{"formula": "MnIrCoGe", "sg": "F-43m", "case": "at 9 GPa", "xc": "hybrid DFT (HSE06)", "electronic density of states near the Fermi level (within about 0.2 eV) [states/eV per atom]": 0.213, "spin polarization around the Fermi energy [%]": 55.65, "highest spin magnetic moment among all atomic sites [Bohr magnetons]": 3.786}
{"formula": "HfGeO4", "sg": "I41/amd", "xc": "SevenNet-l3i5 (machine-learned potential)", "Voigt–Reuss–Hill shear modulus [GPa]": 87.78, "modulus of elasticity (Hill average) [GPa]": 230.2, "single-crystal elastic constant C11 [GPa]": 360.3, "single-crystal elastic constant C12 [GPa]": 77.91, "single-crystal elastic constant C13 [GPa]": 134.7, "single-crystal elastic constant C33 [GPa]": 433.7}
{"formula": "trigonal SnAl2Fe3", "sg": "No. 164", "xc": "WC", "net spin moment [μB/atom]": 0.18}
{"formula": "tetragonal AlGa4As5", "sg": "No. 82", "xc": "DFT-PBEsol", "mean atomic volume [Å^3/atom]": 22.7}
{"formula": "orthorhombic Ag3Ir", "sg": "No. 65", "xc": "DFT-PBEsol", "electrical resistivity at 300 K [μΩ·cm]": 14.5}
{"formula": "NaRhTe2", "sg": "R-3m", "xc": "HISS", "remark": "without LO-TO splitting", "highest Γ-point phonon frequency [cm-1]": 220}
{"formula": "rhombohedral barium hexafluorostannate (BaSnF6)", "sg": "No. 148", "xc": "DFT-PBEsol", "theoretical direct band gap [eV]": 5.248}
{"formula": "rhombohedral Mo4Ta3", "sg": "No. 166", "xc": "DFT-PBEsol", "mean atomic volume [Å^3/atom]": 16.2}
{"formula": "tetragonal Al2PtIr2FeTi2", "sg": "No. 115", "xc": "DFT (r2SCAN)", "remark": "without LO-TO splitting", "highest Γ-point phonon frequency [cm-1]": 365}
{"formula": "triclinic SbSeH", "sg": "No. 2", "xc": "hybrid DFT (HSE06)", "electronic density of states near the Fermi level (within about 0.2 eV) [states/eV per atom]": 0.236}
{"formula": "TlNbO4", "sg": "Pnc2", "xc": "r²SCAN+D3(BJ)-ATM", "theoretical E_gap [eV]": 2.47}
{"formula": "orthorhombic Mg3ZnSeTeS2", "sg": "No. 25", "xc": "DFT (r2SCAN)", "formation energy from the elements [eV/atom]": -1.25}
{"formula": "cubic IrAsSe", "sg": "No. 198", "xc": "DFT-PBEsol", "ε_∞ (isotropic average)": 17.10, "directionally averaged long-wavelength refractive index": 4.135, "optical birefringence (extraordinary minus ordinary)": 0.000}
{"formula": "trigonal AlCo2Ge2", "sg": "No. 164", "xc": "DFT (LDA)", "formation energy from the elements [eV/atom]": -0.33}
{"formula": "orthorhombic Al2GaInP4", "sg": "No. 38", "xc": "DFT (LDA)", "mean atomic volume [Å^3/atom]": 21.1}
{"formula": "tetragonal dilithium peroxide (LiO)", "sg": "No. 136", "case": "-0.8% [100] uniaxial strain", "xc": "hybrid DFT (HSE06)", "lowest zone-center optical phonon frequency (negative if imaginary) [cm-1]": 135.8}